Simulation summary

the reaction CHCHC* → CCHC* + H* on Co(0001)
functional: RPBE//rev-vdW-DF2
remark: not checked against measurements
reaction energy with each species adsorbed separately: 0.17 eV

polar orthorhombic ZrO₂ (space group Pca2₁), (111) film at 0% biaxial strain
functional: r²SCAN+rVV10
remark: not checked against measurements
computed bandgap energy: 4.40 eV

amorphous Si₃N₄ with 4.3×10¹⁴ cm⁻² NH₂ and 4.3×10¹⁴ cm⁻² NH, reaction PH2(tBu) → C4H10P* + H* (by P-H scission, with the H going to the surface's N, opening one of the surface's Si-N bonds; PH2(tBu) = (tert-butyl)phosphine), 1.16 nm² cell
functional: rev-vdW-DF2//r²SCAN+rVV10
remark: r2SCAN+rVV10 missed its lab check on barriers; its edge-sharing tetrahedra may be unusually reactive; one patch of a glass that a learned potential made; the slab has a lower form
E_a from the adsorbed state: 1.63 eV
ΔE_TS (vs. separated reactants): 1.15 eV

diamond cubic Si in Fd-3m, B on Si's site next to interstitial F, charge 0, C1 but nearly Cs symmetry, local vibrational mode: the 2nd highest of 4, shared by the defect's B and F
functional: DFT-r2SCAN
vibrational frequency in the harmonic approximation: 627 cm-1
harmonic vibrational frequency (64-site supercell, single k-point): 638 cm-1
mode wavenumber in the harmonic approximation (defect B as B-10 rather than B-11): 648 cm-1
ω_harm (²⁸Si → ³⁰Si at one Si 2.08 Å from defect B): 625 cm-1

hexagonal gallium nitride, vacancy on the gallium sublattice complexed with tin replacing gallium, net spin 3 μB at charge +1 and 2 μB at charge 0
functional: DFT-HSE06
remark: the spin is unsure; such values missed their lab check
full width at half maximum of the emission band at 0 K for electron capture at charge +1: 0.34 eV

the reaction SiH4* → SiH3* + H* on Mo(110) precovered with 5.3 Cl per nm², 1.12 nm² cell
functional: harmonic transition-state theory on rev-vdW-DF2
remark: this method missed its lab check on clean surfaces' barriers; the layer rearranges into a higher form than its reference, and a lower one may exist
log₁₀(k_−1/s⁻¹), reverse step, per site with θ = 1 for each reacting adsorbate, T = 300 °C: 7.8
log10 of the reactive uptake coefficient at 300 °C, excluding site blocking by the layer: 0.0

Ru in P63/mmc, solute Mo on the (0001) surface, unreconstructed, with the B step (close-packed, with a triangular microfacet), on the vicinal (01-19) surface with terraces 10.5 Å wide on average, between A and B steps in turn, one Mo per 8.1 Å of step, with Mo in place of a top-layer Ru atom in the terrace's middle
functional: DFT-PBEsol
magnetic moment on the Mo atom: 0.0 Bohr magnetons

LiPtIn₂ in Fm3̄m, r2SCAN structure
functional: LAK + Boltzmann transport with a constant mean free path
remark: the same calculation in r2SCAN missed its lab check
single-band carrier concentration at 295 K from the absolute value of the mean R_H: 2.51 ×10²² cm⁻³
Hall mobility per nm of mean free path at 295 K: 2.08 cm2/V·s

amorphous indium gallium zinc oxide with an atomic ratio of In:Ga:Zn = 1:3:2, In atom (neighbours O at 2.10, 2.19, 2.24, 2.26 and 2.60 Å; nearest metal Ga at 2.99 Å; 2.18 Å from the defect) at an O vacancy holding one H (charge 0; as H on metal; the missing O was bonded to 1 In and 3 Ga; nearest metals Ga at 1.7 Å, In at 2.2 Å, Ga at 2.3 Å, Ga at 2.4 Å and Ga at 3.0 Å)
functional: DFT-r2SCAN
remark: a learned potential made the glass; this form is never the stable one in HSE06
local s spin magnetization inside the PAW sphere: 0.053 electrons
p-electron spin moment of the atom within its PAW sphere: 0.051 electrons
on-site d spin population (PAW sphere): 0.012 electrons

amorphous indium gallium zinc oxide with an atomic ratio of In:Ga:Zn = 5:1:6, O atom (bonded to 1 In and 3 Zn at 1.90 to 2.17 Å), defect-free, quenched sample 4
functional: LAK on r²SCAN geometries
remark: such values missed their lab check; a learned potential made the glass
¹⁷O C_Q: 1.70 MHz

(100) HfF₄ surface, top Hf atom (originally bonded to 6 F) carrying 1 CH3CN, 1.52 nm² cell
functional: r²SCAN+rVV10
Bader atomic charge of Hf: 2.92 e
net Bader charge of all ligands: 0.12 e
displacement of the Hf atom away from the surface: 0.02 angstrom
length of the shortest bond between Hf and a surface atom: 2.07 angstrom
number of surface atoms still bonded to the Hf atom: 5

Al(CH3CH(CH2)CH3)(Me-amd) adsorbed on Al/Co-terminated CoAl(110), Me-amd: N,N'-dimethylacetamidinate
functional: rev-vdW-DF2
total net Bader charge summed over the adsorbate atoms: 0.57 e
work-function difference between the surface with and without the adsorbate, one adsorbate per 1.6 nm²: -0.83 eV
highest harmonic vibrational frequency of the adsorbate: 3039 cm-1

atomic F adsorbed on α-cristobalite SiO2(101) with 4.9 Si-CH3 per nm², coverage 0.61 per nm², reacted: on 1 Si, CH3 came loose from the slab, and in the surface 1 Si-C bond opened
functional: r²SCAN+rVV10
remark: not checked against measurements; other products may be lower
reaction energy for chemisorption from the gas, with reaction at the surface (negative = exothermic): -3.20 eV

amorphous In-Ga-Zn oxide (In:Ga:Zn = 2:2:1), O atom (bonded to 3 In and 1 Zn at 1.98 to 2.19 Å), defect-free, quenched sample 7
functional: r²SCAN with semicore states
remark: such values missed their lab check; a learned potential made the glass
¹⁷O C_Q: -2.03 MHz

Zn(iPr)2 adsorbed on bare Cu(111), coverage 0.67 per nm², intact
functional: r²SCAN+rVV10
remark: at best metastable, as a reacted form is lower in r2SCAN+rVV10
shortest bond from adsorbate Zn to surface Cu: 2.45 angstrom
shortest bond from adsorbate C to surface Cu: 2.38 angstrom
largest Δd(Zn-C) on adsorption: 0.158 angstrom
largest change in C–C bond distance upon adsorption: -0.011 angstrom

amorphous In-Ga oxide (In:Ga = 2:1), Ga atom (neighbours O at 1.87, 1.89, 1.95 and 1.98 Å; H at 1.93 Å; nearest metal In at 3.03 Å; 1.93 Å from the defect) at an O vacancy holding one H (charge -1; as H on metal; the missing O was bonded to 3 In and 1 Ga; nearest metals In at 1.7 Å, Ga at 2.2 Å, In at 2.2 Å, Ga at 2.5 Å and Ga at 3.5 Å)
functional: LAK ΔSCF on r²SCAN geometries
remark: not checked against measurements; a learned potential made the glass; metals trap two of the electrons, and in HSE06 such forms are almost never as stable as charge +1; without the cell's charged background, about 0.2 eV higher per unit of positive charge
Ga 2p binding energy relative to the average for gallium in the defect-free film: 0.16 eV